{"formula": "low-density a-InGaZnO4 (ρ = 5.24 g/cm³)", "case": "O atom (bonded to 2 In, 1 Ga and 1 Zn; 2.73 Å from the defect) at an O vacancy holding one H (charge -1; as H on metal; the missing O was bonded to 1 In, 2 Ga and 1 Zn; nearest metals Zn at 1.6 Å, In at 2.0 Å, Ga at 2.3 Å, In at 3.2 Å and Ga at 3.4 Å)", "xc": "r2SCAN", "remark": "such values missed their lab check; a learned potential made the glass; it may ionize in a larger cell; metals trap two of the electrons, and in HSE06 such forms are almost never as stable as charge +1", "C_Q (e²qQ/h) of ¹⁷O [MHz]": 2.76, "quadrupolar asymmetry": 0.69}